monoclinic CaBe₅P₄ (space group P2₁/c, #14) / r2SCAN / volume: 15 Å³ per atom